Calculated properties

ωB97X-D3(BJ) predicts that the formation of RhH(Me-amd)(GeH$_3$)(CO) from Rh(Me-amd)(CO) and GeH$_4$ by gas-phase oxidative addition (Me-amd: N,N'-dimethylacetamidinate) has a Hirshfeld charge on the Rh in the product of 0.24 e.

ωB97X-D3(BJ) predicts that the gas-phase oxidative addition Rh(CH2CHCH2)(CO)2 + CH3OH → RhH(CH2CHCH2)(CH3O)(CO)2 (remark: the path may end in a higher isomer of the product) has a Hirshfeld charge on the Rh in the product of 0.36 e.

ωB97X-D3(BJ) gives the formation of RhH(Me-amd)(PH$_2$)(CO) from Rh(Me-amd)(CO) and PH$_3$ by gas-phase oxidative addition (Me-amd: N,N'-dimethylacetamidinate) (remark: the bond is only partly broken in the product) a Hirshfeld charge on the Rh in the product of 0.23 e.